First-principles data

Compound; Symmetry; Theory; Mean ε2 of the transitions between bands from 800 to 2500 nm; Mean absorption of a small sphere in water from 700 to 1350 nm [μm² per μm³]; Mean absorption of a small sphere in water from 400 to 700 nm [μm² per μm³]
VRu2Rh8Ir; Pmm2; r2SCAN; 102.2; 1.9; 6.4
Cu10Si3; #215; r2SCAN; 67.2; 2.8; 14.5
PdMgCa7; #216; r2SCAN; 30.5; 5.2; 70.1
ScCu3Ga2; P63/mmc; r2SCAN; 42.4; 4.4; 16.1